Calculations on MgAl2Te4 (I-4) with r2SCAN+rVV10 yield a bulk elastic modulus of 32 GPa.
Calculations on Sr4CaO5 (C2/m) with r2SCAN meta-GGA yield a calculated E_gap of 3.84 eV.
With r2SCAN meta-GGA, we obtain for La3NiAlO7 (P63) a calculated E_gap of 2.39 eV.
Calculations on RbPt2IrSe6 (C2/m) with r2SCAN+rVV10 yield a D_calc of 6.63 g/cm^3, an energy above the lowest-energy combination of other phases of 2 meV atom⁻¹ and a cohesive energy of 4.28 eV/atom.
Calculations on Cs8Fe8SnSi15O48 (P1) with r2SCAN+U yield a bulk elastic modulus of 39 GPa.
Calculations on Mg3W2O10 (P-1) with r2SCAN+U (remark: the magnetic order is undecided) yield a total magnetic moment per atom of 0.07 μ_B/atom.
With r2SCAN+D4, we obtain for GaF3 (P63/mmc) a formation energy from the elements of -2.60 eV/atom. As measured, GaF3 (R-3c) has a formation enthalpy of -1163 kJ/mol (298 K).
Calculations on NiV4S8 (C2/m) with r2SCAN meta-GGA yield an average volume per atom of 16.9 Å³ per atom.
Calculations on a neutral Cu vacancy in KCuHfTe3 (Cmcm) with r2SCAN+rVV10 yield a vacancy-induced change in total magnetic moment of 0.00 Bohr magnetons.
Calculations on Zn2GaAlAs2S2 (Pm) with r2SCAN meta-GGA yield an elastic shear modulus of 40 GPa and a Young's modulus of 102 GPa.
Calculations on double perovskite Ca2AlTaO6 with HSE06 hybrid DFT yield a calculated E_gap of 5.88 eV.
Calculations on SrAl12Sb6Se10 (I-43m) with r2SCAN+rVV10 yield a D_calc of 3.91 g/cm^3, an energy above the lowest-energy combination of other phases of 47 meV atom⁻¹ and a cohesive energy of 3.88 eV/atom.